Calculations on rhombohedral As2 Bi1 Ca3 H3 Zn3 (R3) with DFT-PBEsol (remark: doubtful) yield an average electronic part of the relative permittivity of 12.33 and a long-wavelength index of refraction (isotropic average) of 3.512.
Calculations on rhombohedral Br6 Mg1 Sn1 (R3̄) ((0001) in-plane biaxial strain of +3%) with DFT-PBEsol (remark: doubtful) yield an average electronic part of the relative permittivity of 5.164 and a long-wavelength index of refraction (isotropic average) of 2.272.
With r2SCAN+D3(BJ)-ATM, we obtain for monoclinic Ca1 Cd1 O6 Sr1 Te1 (Cm) an average electronic part of the relative permittivity of 3.827 and a long-wavelength index of refraction (isotropic average) of 1.956.
With DFT-r2SCAN, we obtain for monoclinic Ge1 H3 Na1 (P2₁/m) an average electronic part of the relative permittivity of 3.810 and a long-wavelength index of refraction (isotropic average) of 1.952.
With DFT (LDA), we obtain for tetragonal Ca1 Cs2 F2 H2 (I4/mmm) (at 1 GPa) an average electronic part of the relative permittivity of 2.956, a long-wavelength index of refraction (isotropic average) of 1.719 and a birefringence Δn (n_e − n_o) of -0.012.
Calculations on MgZnTe2 (Pmn21) with DFT-PBEsol yield an average electronic part of the relative permittivity of 7.090 and a long-wavelength index of refraction (isotropic average) of 2.663.
Calculations on Ca2SrWO6 (C2/m) with DFT-r2SCAN yield an average electronic part of the relative permittivity of 3.955 and a long-wavelength index of refraction (isotropic average) of 1.989.
With DFT-r2SCAN, we obtain for cubic Ca4 Po1 Te3 (Pm3̄m) an average electronic part of the relative permittivity of 6.090, a long-wavelength index of refraction (isotropic average) of 2.468 and a birefringence Δn (n_e − n_o) of 0.000.
Calculations on orthorhombic O3 Ti1 Zn1 (Cmc2₁) ([010] axis strained by +3%, remaining dimensions unchanged) with r2SCAN+D3(BJ) yield an average electronic part of the relative permittivity of 5.408 and a long-wavelength index of refraction (isotropic average) of 2.325.
With DFT-r2SCAN, we obtain for triclinic Cd1 H4 Mg1 O4 (P1) an average electronic part of the relative permittivity of 2.885 and a long-wavelength index of refraction (isotropic average) of 1.698.
With r2SCAN+D4, we obtain for tetragonal Ba1 Ca2 O5 Si1 (P4̄2m) an average electronic part of the relative permittivity of 3.233, a long-wavelength index of refraction (isotropic average) of 1.798 and a birefringence Δn (n_e − n_o) of 0.004.
Calculations on wurtzite-derived Zn₂PN₃ ([100] axis strained by +2%, remaining dimensions unchanged) with r2SCAN+D3(BJ) yield an average electronic part of the relative permittivity of 5.052 and a long-wavelength index of refraction (isotropic average) of 2.248.
Calculations on SiO2 (C2) (+1.5% uniaxial strain along [100], other dimensions held) with r2SCAN+D4 yield an average electronic part of the relative permittivity of 1.968 and a long-wavelength index of refraction (isotropic average) of 1.403. In the lab, unstrained SiO2 (amorphous) shows a refractive index of 1.46 (infrared). In the lab, unstrained SiO2 (phase not stated) shows an electronic permittivity of 2.37.
Calculations on triclinic Al1 As1 S3 Se1 (P1) with r2SCAN+D3(BJ) yield an average electronic part of the relative permittivity of 5.368 and a long-wavelength index of refraction (isotropic average) of 2.317.
Calculations on trigonal Cl6 In1 K2 Li1 (P3̄m1) with r2SCAN+D3(BJ)-ATM yield an average electronic part of the relative permittivity of 2.692, a long-wavelength index of refraction (isotropic average) of 1.641 and a birefringence Δn (n_e − n_o) of 0.002.
With DFT-PBEsol, we obtain for tetragonal Ag1 Cs1 Te2 Zn1 (I4̄m2) (remark: doubtful) an average electronic part of the relative permittivity of 7.849 and a long-wavelength index of refraction (isotropic average) of 2.802.
With DFT-r2SCAN, we obtain for YCuSnSeS2 (Cc) an average electronic part of the relative permittivity of 8.768 and a long-wavelength index of refraction (isotropic average) of 2.961.
Calculations on tetragonal ordered In₀.₂Al₀.₈Sb (I4̄m2) ((001) in-plane biaxial strain of -1.6%) with DFT-PBEsol (remark: doubtful) yield an average electronic part of the relative permittivity of 12.66 and a long-wavelength index of refraction (isotropic average) of 3.558.
With DFT-r2SCAN, we obtain for chalcopyrite AgGaS₂ (I4̄2d) (-4.5% (001) biaxial strain, out-of-plane dimension fixed) an average electronic part of the relative permittivity of 6.366 and a long-wavelength index of refraction (isotropic average) of 2.523. In experiments on unstrained AgGaS2 (chalcopyrite, I-42d), the electronic permittivity is 5.7 and the refractive index is 2.4.
Calculations on tetragonal Cs1 Mg2 Rb1 Sb2 (P4mm) with r2SCAN+D3(BJ) yield an average electronic part of the relative permittivity of 6.632 and a long-wavelength index of refraction (isotropic average) of 2.575.
Calculations on rhombohedral Al1 Ga2 In1 O6 (R3̄) (+1.5% (0001) biaxial strain, out-of-plane dimension fixed) with HLE16 yield an average electronic part of the relative permittivity of 3.443, a long-wavelength index of refraction (isotropic average) of 1.856 and a birefringence Δn (n_e − n_o) of -0.162.
With DFT (LDA), we obtain for triclinic Al1 P1 S1 Se3 (P1) an average electronic part of the relative permittivity of 6.320 and a long-wavelength index of refraction (isotropic average) of 2.514.
With r2SCAN+D3(BJ)-ATM, we obtain for orthorhombic Ba2 Cs1 O5 Ta1 (Immm) an average electronic part of the relative permittivity of 3.989 and a long-wavelength index of refraction (isotropic average) of 1.997.
With HLE16, we obtain for Be4TeSe3 (Amm2) an average electronic part of the relative permittivity of 5.151 and a long-wavelength index of refraction (isotropic average) of 2.270.